DFT results

1. bare Rh(111), surface Rh atom (bonded to 9 Rh, and to N of the adsorbate; 0.3 Å above the adsorbate-free surface's top heavy atom; one of 3 alike) beside intact adsorbed ZrCp(NMe2)3, coverage 1.01 per nm²: PBEsol ΔSCF on r2SCAN+rVV10 geometries (remark: its lab check passed, but had no case like this) Rh 3d5/2 binding energy (referenced to the Fermi level, calibrated to one measured line) 307.15 eV, Rh 3d5/2 core-level shift with respect to the substrate line -0.07 eV